Computed values

Task: estimate the r2SCAN+D3(BJ) result for a neutral tantalum antisite on the scandium site in monoclinic scandium tantalate [P2/m] (24-site supercell).
Answer: mean outward shift of the defect site's first shell of neighbours -0.063 Å and largest shift of a host atom 0.088 Å

Q: What does r2SCAN give for a neutral palladium vacancy in tetragonal Ba$_{4}$PtPd$_{2}$ [I-42d] (28-site supercell)?
A: The mean outward shift of the defect site's first shell of neighbours is 0.077 Å and the largest shift of a host atom is 0.120 Å.

Task: estimate the r2SCAN result for a neutral zinc vacancy (8-fold site) in tetragonal Zr$_{5}$RhZn$_{4}$ [P4/mmm] (40-site supercell).
Answer: mean outward shift of the defect site's first shell of neighbours -0.079 Å and largest shift of a host atom 0.095 Å

Task: estimate the r2SCAN result for a neutral zinc antisite on the tin site in tetragonal ZnGa$_{2}$SnN$_{4}$ [I-4] (40-site supercell).
Answer: mean outward shift of the defect site's first shell of neighbours -0.037 Å and largest shift of a host atom 0.060 Å